{"compound": "SrTiTe3", "space_group": "#194", "method": "LDA", "remark": "doubtful: it includes the strain energy of another functional's geometry", "enthalpy of formation [eV/atom]": -0.92}